r²SCAN predicts that CaYCu$_2$ (Amm2, orthorhombic) has a real part of the dielectric function at 633 nm of -11 and a dielectric loss factor ε″ at 633 nm wavelength of 8.9.

r²SCAN predicts that EuCu2Ga3 (P6/mmm) has a real part of the dielectric function at 633 nm of -12 and a dielectric loss factor ε″ at 633 nm wavelength of 27.

r²SCAN gives Ba$_2$Au$_4$InGa$_3$ (P$\bar{4}$m2, tetragonal) a real part of the dielectric function at 633 nm of -13 and a dielectric loss factor ε″ at 633 nm wavelength of 21.

r²SCAN gives Mg5InAl (C2/c) a real part of the dielectric function at 633 nm of -34 and a dielectric loss factor ε″ at 633 nm wavelength of 22.

r²SCAN predicts that Hf4RhPd (Cmmm) has a real part of the dielectric function at 633 nm of -0.84 and a dielectric loss factor ε″ at 633 nm wavelength of 27.

r²SCAN predicts that Y$_2$Zn$_3$Ga$_5$ (Ibam, orthorhombic) has a real part of the dielectric function at 633 nm of 2.4 and a dielectric loss factor ε″ at 633 nm wavelength of 29.

r²SCAN gives Sc$_6$Au$_5$Sn (Immm, orthorhombic) a real part of the dielectric function at 633 nm of 0.25 and a dielectric loss factor ε″ at 633 nm wavelength of 10.

r²SCAN predicts that Y$_2$Ag$_3$Si (Fmmm, orthorhombic) has a real part of the dielectric function at 633 nm of -6.8 and a dielectric loss factor ε″ at 633 nm wavelength of 11.

r²SCAN predicts that LaMn$_2$C$_2$ (Fddd, orthorhombic) has a real part of the dielectric function at 633 nm of 4.1 and a dielectric loss factor ε″ at 633 nm wavelength of 16.

r²SCAN gives HfZrNiSi2 (C2/m) a real part of the dielectric function at 633 nm of 5.9 and a dielectric loss factor ε″ at 633 nm wavelength of 21.

r²SCAN predicts that MgRh$_6$Ge$_3$P (P$\bar{6}$m2, hexagonal) has a real part of the dielectric function at 633 nm of 5.5 and a dielectric loss factor ε″ at 633 nm wavelength of 19.

r2SCAN+rVV10 gives Ba$_3$La$_3$ScTe$_8$ (R$\bar{3}$m, rhombohedral) a real part of the dielectric function at 633 nm of 5.6 and a dielectric loss factor ε″ at 633 nm wavelength of 0.96.

r²SCAN gives ordered Hf$_{0.5}$Ti$_{0.5}$Ir$_3$ (P4/mmm, tetragonal) a real part of the dielectric function at 633 nm of 14 and a dielectric loss factor ε″ at 633 nm wavelength of 22.

r²SCAN gives BaZnGa$_2$Si (Imm2, orthorhombic) a real part of the dielectric function at 633 nm of 6.8 and a dielectric loss factor ε″ at 633 nm wavelength of 24.

r²SCAN predicts that Eu2GaO3F (P4/nmm) has a real part of the dielectric function at 633 nm of 5.2 and a dielectric loss factor ε″ at 633 nm wavelength of 2.4.

r²SCAN gives TaNiZn (P$\bar{6}$2m, hexagonal) a real part of the dielectric function at 633 nm of 7.7 and a dielectric loss factor ε″ at 633 nm wavelength of 26.